First-principles data

harmonic transition-state theory on optB88-vdW//rev-vdW-DF2 predicts that the reaction IrCp(CO)2* → IrCp(CO)* + CO* on Ir(111) precovered with 5.6 CO per nm² (simulation cell of 1.61 nm² in the surface plane) (remark: the same calculation in rev-vdW-DF2 missed its lab check on clean surfaces' barriers; may be too fast, as any rise to the separated fragments isn't counted) has a log10 of the reactive sticking coefficient at 300 °C, neglecting site blocking by the layer of 0.0.

BEEF-vdW on rescaled rev-vdW-DF2 geometries gives Rh substituting for one Cu atom in the first layer of the Cu(110) surface (remark: the same calculation in rev-vdW-DF2 missed its lab check on pure metals) an E<sub>f</sub>(Rh_Cu) with respect to solid Rh and Cu of 0.53 eV and an E<sub>segr</sub> from a like site at 3.7 Å depth to this site (negative if exothermic) of 0.65 eV.

r²SCAN on HSE06 geometries gives Au on Si's site next to Se on Si's site in diamond cubic Si (Fd-3m) (charge 0, spin 1/2, about Cs symmetry, nucleus: Si with 3 Si at 2.32 to 2.33 Å and 1 Au at 2.35 Å, 2.35 Å from the atom with the most spin) (remark: sensitive to the k-mesh) a spin-up minus spin-down electron count in the atom's Voronoi cell of 0.008 electrons.

DFT (PBEsol) predicts that the band of the scissor of NH2 bonded to Si (4 modes per cell) at the reacting site before the step N-H* + SiMe3(NMe2) → N-SiMe3* + HNMe2 on a-Si<sub>3</sub>N<sub>4</sub> surface (4.3 NH<sub>2</sub> nm⁻², 4.3 NH nm⁻²) (lateral cell size 1.2 nm²) (remark: not checked against measurements; one small patch, and a learned potential made the glass; rough, from few k-points) has an in-plane infrared intensity I<sub>x</sub> + I<sub>y</sub> per cell of 93 km/mol.

DFT (r2SCAN) predicts that Ge on La's site next to N on O's site in hexagonal La2O3 (P-3m1) (charge 0, on the O site with 4 La at 2.37 to 2.45 Å) (remark: such values missed their lab check) has an O 1s XPS binding energy shift from the pristine host (initial-state approximation, one atom 2.2 Å away from the defect center) of 0.61 eV, an initial-state O 1s core-level shift (CLS) in binding energy vs. pristine bulk, mean over 2 atoms 2.4 Å from the defect centre of 0.71 eV, an initial-state O 1s core-level shift (CLS) in binding energy vs. pristine bulk, mean over 2 atoms 3.3 Å from the defect centre of -0.35 eV, an initial-state O 1s core-level shift (CLS) in binding energy vs. pristine bulk, mean over 2 atoms 3.6 Å from the defect centre of 0.05 eV, an O 1s XPS binding energy shift from the pristine host (initial-state approximation, one atom 4.1 Å away from the defect center) of 0.01 eV and an O 1s XPS binding energy shift from the pristine host (initial-state approximation, one atom 4.3 Å away from the defect center) of -0.35 eV.

HSE06 on r²SCAN geometries predicts that an O atom (bonded to 1 In and 3 Zn; to 1 In and 4 Zn without the defect; 3.05 Å from the defect) at interstitial H (charge -1; as H on metal; nearest metals Zn at 1.6 Å, Zn at 1.8 Å, Zn at 2.2 Å, Zn at 3.3 Å and Zn at 3.3 Å) in amorphous In-Zn-O with In:Zn = 1:5 (remark: such values missed their lab check; a learned potential made the glass; usually not the lowest form at this charge; includes a lasting rearrangement of the glass; the sign means little, as η is near 1) has a ¹⁷O quadrupole coupling constant (C_Q) of -1.62 MHz.

DFT (r2SCAN) predicts that an added Rh atom in a-MgAl<sub>2</sub>O<sub>4</sub> (charge -1 e, most stable site in each amorphous cell, cell-averaged) (remark: this method missed its lab check; a learned potential made the glass) has a NN distance around Rh of 2.10 Å.

hybrid DFT (HSE06) predicts that one Cl atom replacing one O atom in amorphous In-Ga-Zn oxide (In:Ga:Zn atomic ratio 1:1:4) (remark: a learned potential made the glass; not checked against measurements; a lower hop is often missed; one hop doesn't show how mobile it is) has a σ over sites of the minimum single-hop migration barrier, Cl at q = +1 of 0.47 eV.

r²SCAN+rVV10 gives layered hexagonal (held flat) AlN with Sr on 8.33% of the cation sites and Sn on 8.33% of the cation sites (stress-free, one quasi-random Al40Sr4Sn4N48 cell) a V per cation of 21.80 Å3 and a c/a ratio of 1.286.

LAK on r²SCAN geometries gives an In atom (bonded to 6 O; 3.66 Å from the defect) at interstitial H (charge +1; as a hydroxyl; nearest metals Ga at 2.3 Å, In at 2.6 Å, Ga at 2.8 Å, Ga at 2.8 Å and Ga at 2.9 Å) in a-In–Ga–Zn–O with cation ratio In:Ga:Zn = 1:2:1 (remark: such values missed their lab check, which had only other elements; a learned potential made the glass) a ¹¹⁵In nuclear quadrupole coupling constant (C_Q) of 124 MHz.

RPBE//rev-vdW-DF2 predicts that the reaction Ti(CH3CH(CH3)O)4* + H* → Ti(CH3CH(CH3)O)3* + CH3CH(CH3)OH* on Si/Ti-terminated C54-TiSi2(131) (axes a < b < c) (remark: this method puts whole depositions too far uphill) has a reaction energy E<sub>rxn</sub>, non-interacting separate adsorbates of -1.20 eV.

PBE0-D3(BJ)/SMD//B3LYP-D4 predicts that the GeH<sub>2</sub>(SiH<sub>3</sub>)-SiH<sub>3</sub> + HO<sub>2</sub>⁻ reaction in aqueous solution (Ge–Si bond oxidation, SiGe cluster model) (microsolvated by 4 additional H2O, c(etchant) = 1 mol/L, oxidation in multiple steps) (remark: this method missed its lab check; ωB97M-V's barriers for Ge and SiGe are far above those from measured etch rates) has an effective activation Gibbs energy at 25 °C (maximum rise above the lowest preceding minimum, reactants included) of 50.8 kJ/mol and a log₁₀(k<sub>TST</sub>/s⁻¹) per bond (25 °C, [etchant] = 1 M) of 3.9.

rev-vdW-DF2 predicts that the band of the O-H stretch of OH bonded to Hf (one mode per cell) at the reacting site before the step O-H* + InMe3 → O-InMe2* + CH4 on hydroxylated (-111) surface of monoclinic HfO<sub>2</sub> with 2.3 terminal OH/nm² and 2.3 bridging OH/nm² (lateral cell size 1.3 nm²) (remark: such values missed their lab check in r2SCAN+rVV10) has a harmonic frequency ω of 3684 cm⁻¹.

r²SCAN on HSE06 geometries gives the H<sub>i</sub>-Hf<sub>Al</sub> associate in theta-Al<sub>2</sub>O<sub>3</sub> (charge +1, spin 1/2, on the Al site with 6 O at a mean 1.93 Å, about Cs symmetry, nucleus: O with 2 Al at 1.77 to 1.82 Å and 1 Hf at 2.02 Å, 2.4 Å from the atom with the most spin, mean of 2 alike) (remark: this charge is never the stable one) a ¹⁷O quadrupole coupling constant of -1.69 MHz and a spin-up minus spin-down electron count in the atom's Voronoi cell of 0.068 electrons.

r²SCAN+rVV10 predicts that one Kr atom in glassy InGaZnO<sub>4</sub> (at one supercell's bottleneck, with a closest Kr–Zn contact of 2.59 Å and its centre 1.62 Å from the nearest atom of the empty host) (remark: not checked against measurements; a learned potential made the glass; bonds of the glass change; a lower path may be missing) has a permeation activation energy E<sub>P</sub> (maximum along the most favorable pathway through the glass, measured from the free gas) of 4.42 eV, a diffusion activation energy E<sub>D</sub> (maximum along the most favourable pathway through the glass, measured from the most stable site) of 2.58 eV and a ΔE<sub>ZPE</sub> for the barrier to permeation of 0.02 eV.

DFT (r2SCAN) gives a Ga atom (bonded to 5 O; 3.97 Å from the defect) at an O vacancy holding two H (charge +2; as one H on metal and a hydroxyl; the missing O was bonded to 2 Ga and 1 Zn; nearest metals Ga at 1.8 Å, Ga at 1.9 Å, Zn at 2.6 Å, Ga at 2.9 Å and Ga at 3.7 Å) in amorphous In-Ga-Zn oxide (In:Ga:Zn = 1:4:1) (remark: not checked against measurements; a learned potential made the glass; without the cell's charged background, about 0.2 eV higher per unit of positive charge; with the core hole its sign may differ) an initial-state ΔBE(Ga 1s) vs. the Ga mean in the defect-free film of -0.16 eV and a Ga 1s BE shift (initial state only, same atom, defective minus pristine) of 0.05 eV.

HSE06 on r²SCAN geometries gives AlP (F-43m) at a substitutional Mg doping level of 7.6×10²⁰ cm⁻³ (Al-site dopant fraction x = 3.12%) (periodic dopants in the neutral charge state, lattice vectors of the r2SCAN-relaxed undoped host, spin-orbit effects omitted) (remark: this method missed its lab check) a calculated E<sub>g</sub>(charged) − E<sub>g</sub>(neutral) for the undoped host with as many holes in jellium of 0.005 eV, an optical effective mass for the same hole doping modelled by a uniform neutralising background instead of dopants of 0.613 m0 and an unscreened plasmon energy of the undoped host at matched hole density in a homogeneous neutralizing background of 1.31 eV.

rev-vdW-DF2 gives WOF_ad on the Si termination of tetragonal WSi<sub>2</sub>(112) already bearing O adatoms at an areal density of 9.6 nm⁻² (simulation cell of 1.24 nm² in the surface plane) (remark: the surface itself rearranges; the layer rearranges into a higher form than its reference, and a lower one may exist; the layer has a lower arrangement that the search missed; the search may have missed a lower arrangement of the layer; may include a further rebuilding of the surface) a shortest W_ads–W_surf distance of 2.47 Å, a shortest W–Si bond length between adsorbate and surface of 2.53 Å, a shortest O–Si bond length between adsorbate and surface of 1.73 Å, a W–F bond length in the adsorbate of 1.90 Å and a W–O bond length in the adsorbate of 1.86 Å.

ωB97X-D3(BJ) predicts that the gas-phase oxidative addition Cu(hfac) + H2O → CuH(hfac)(OH) (hfac: hexafluoroacetylacetonate) has an activation entropy ΔS‡ at 298 K and 1 bar for the singlet pathway from isolated reactants of -143.0 J/(mol K) and a ZPE(TS) − ΣZPE(isolated reactants) for the singlet path of -2.7 kJ/mol.

HSE06 on r²SCAN geometries gives B on C's site at the Si core of the Lomer edge dislocation in SiC (F-43m) (Burgers vector 1/2⟨110⟩, line along ⟨110⟩, glide plane (001), core structure: 5/7 ring, one defect per 12.3 Å of line) (remark: not checked against measurements; the crystal between the cell's cores is strongly sheared) a most stable charge state at the dislocation core with the Fermi level at mid-gap of -1 e, a lowest-formation-energy charge state in the bulk crystal, E<sub>F</sub> at midgap of -1 e, a charge transition level ε(+1/0) at the dislocation core, relative to the bulk VBM of 0.42 eV, a charge transition level ε(0/-1) at the dislocation core, relative to the bulk VBM of 1.02 eV, a Fermi level above the bulk VBM at which the defect in the bulk changes between charge states +1 and 0 of 0.13 eV and a Fermi level above the bulk VBM at which the defect in the bulk changes between charge states 0 and -1 of 0.67 eV.

DFT (r2SCAN) predicts that one impact of a neutral 25 eV Ar atom on initially bare TiN(100), after adding 8.4 O per nm² (incident along the normal, aimed at a point 0.1 Å from the highest Ti atom, on a line that passes 0.10 Å from Ti at the top and 1.90 Å from O 0.2 Å above the top, slab at 0 K, at the moment of the greatest force on the projectile) (remark: not checked against measurements; one trajectory, not a mean) has a potential energy relative to the slab at rest and the projectile at infinity of 15.39 eV.

DD-PBE0 on HSE06 geometries gives the N<sub>O</sub>-Mg<sub>Ga</sub> associate in beta-Ga<sub>2</sub>O<sub>3</sub> (charge +3, spin 1/2, on the O site with 3 Ga at a mean 1.91 Å and the Ga site with 6 O at a mean 2.00 Å, about C1 symmetry, nucleus: O with 1 N at 1.34 Å, 1 Ga at 1.98 Å and 1 Mg at 2.17 Å, 1.34 Å from the atom with the most spin) a Fermi contact hyperfine coupling a<sub>iso</sub> of ¹⁷O of -22.4 MHz, an anisotropic ¹⁷O hyperfine coupling constant b (A∥ = a + 2b) of -27.6 MHz, a ¹⁷O quadrupole coupling constant of -12.6 MHz and a spin-up minus spin-down electron count in the atom's Voronoi cell of 0.146 electrons.

DD-PBE0 on HSE06 geometries gives the H<sub>i</sub>-Ti<sub>Hf</sub> associate in ordered Hf<sub>0.5</sub>Zr<sub>0.5</sub>O<sub>2</sub> (Pc) (polar orthorhombic phase, Hf and Zr in alternate (001) planes, charge -2, spin 1/2, about C1 symmetry, nucleus: O with 1 Ti at 2.13 Å, 2 Zr at 2.14 to 2.25 Å and 1 Hf at 2.23 Å, 2.13 Å from the atom with the most spin) a Fermi contact hyperfine coupling a<sub>iso</sub> of ¹⁷O of 2.75 MHz, an anisotropic ¹⁷O hyperfine coupling constant b (A∥ = a + 2b) of -1.84 MHz, a ¹⁷O quadrupole coupling constant of -0.77 MHz and a spin-up minus spin-down electron count in the atom's Voronoi cell of 0.015 electrons.

DD-RSH-CAM predicts that the point defect Cd<sub>W</sub> in WO<sub>3</sub> (P2<sub>1</sub>/c) has a nearest-neighbour Cd–O distance, charge state +1 of 2.12 Å, a Δr(Cd) from the lattice site, q = +1 of 0.35 Å, a nearest-neighbour Cd–O distance, charge state 0 of 2.10 Å, a Δr(Cd) from the lattice site, q = 0 of 0.23 Å, a nearest-neighbour Cd–O distance, charge state -4 of 2.13 Å and a Δr(Cd) from the lattice site, q = -4 of 0.10 Å.

rev-vdW-DF2 gives H<sub>2</sub>* on C<sub>6</sub>H<sub>6</sub>-precovered Mo(321), 1.8 C<sub>6</sub>H<sub>6</sub> nm⁻² (simulation cell of 1.67 nm² in the surface plane) (remark: this method missed its lab check on clean surfaces; it may split as it lands) a ΔE<sub>ads</sub> (negative for stable adsorption) of -0.32 eV.

TASK gives extra O atom at an interstitial site near the amorphous HfO<sub>2</sub>/amorphous InGaZnO<sub>4</sub> interface (layer: amorphous HfO<sub>2</sub>, distance from interface 2: 5.5 Å, bonded atoms: 2 Hf + 1 O (charge +2), 3 Hf (charge -2)) (remark: one site in one model; a metastable level in HSE06; the glass itself may hold the carrier; the defect moves or rebonds away from this site; its depth differs with its charge; the same calculation in HSE06 missed its lab check) a thermodynamic transition level ε(+2/+1) relative to the valence band maximum of amorphous InGaZnO<sub>4</sub> of 0.44 eV.

r²SCAN on r²SCAN+rVV10 geometries gives intact adsorbed AlMe2(OiPr) on hydroxylated monoclinic ZrO2(-111), with 4.5 bridging OH per nm² (coverage 0.75 per nm²) (remark: a bond of the surface opens) an E<sub>vac</sub>(with adsorbate) − E<sub>vac</sub>(without adsorbate) of 0.18 eV.

B2GP-PLYP-D3(BJ)//ωB97X-D3(BJ) predicts that gaseous CrO2Et2 (name: diethyldioxochromium) (remark: not checked against measurements) has an E(neutral) − E(anion) with both at the neutral equilibrium geometry of 1.05 eV.

r²SCAN on HSE06 geometries gives the point defect Pt<sub>C</sub> in diamond (C) (charge +1, spin 1/2, about C3v symmetry, nucleus: Pt with 7 C at 1.86 to 2.52 Å, part of the defect, 1.86 Å from the atom with the most spin) (remark: transition-metal guests' couplings missed their lab check; the orbital term is left out, and may be large; in a test radical the isotropic part was over 25% off the all-electron value) an anisotropic ¹⁹⁵Pt hyperfine coupling constant b (A∥ = a + 2b) of 563 MHz.

r²SCAN+rVV10 predicts that a shorted capacitor of tetragonal (P4mm) PbZr0.5Ti0.5O3 (001) between Ni-ended NiAl(001) electrodes (17 cation planes thick, ending in PbO, ordered alloy, CsCl-type NiAl strained to fit the film, abrupt single-domain model, at the interface that the polarization points toward) (remark: not checked against measurements) has an areal number density of film O to electrode Ni contacts of 3.1 per nm², a min. contact length (film O to electrode Ni) of 2.14 Å, a mean separation of film O and electrode Ni atoms in contact across the interface of 2.14 Å, an areal number density of film Pb to electrode Ni contacts of 6.3 per nm², a min. contact length (film Pb to electrode Ni) of 2.43 Å and a mean separation of film Pb and electrode Ni atoms in contact across the interface of 2.43 Å.

DFT (PBEsol) predicts that a supported Co6 cluster on low-cristobalite SiO<sub>2</sub>(101) covered with OSiMe3 at 2.4 groups/nm² and OH at 2.4 groups/nm² (minimum-energy configuration found, non-reacted with the surface) (remark: the same calculation in r2SCAN+rVV10 missed its lab check; may include a change of the surface itself; an atom lies within the surface; a lower flat form between the capping groups may have been missed; rests on an intact structure that is metastable against reacting with the surface; a cluster changed between flat and heaped in this method; the flat form may be barely stable, or a saddle; the flat form isn't level) has a formation energy per atom relative to the bulk metal of 2.41 eV, an energy released per atom on forming the adsorbed cluster from free gas-phase atoms (positive if exothermic) of 3.41 eV, a dissociation energy into adsorbed 4-atom and 2-atom clusters of 3.54 eV and a dissociation energy into adsorbed 3-atom and 3-atom clusters of 3.48 eV.

DFT (r2SCAN) gives the point defect Y<sub>Ge</sub> in α-quartz GeO<sub>2</sub> (net magnetization 1 μB (q = 0), 0 μB (q = -1)) (remark: the same atoms are lower as another defect; this method missed its lab check) a (1-/0) charge transition level above the VBM of 0.98 eV and a (1-/0) charge transition level below the CBM of 3.24 eV.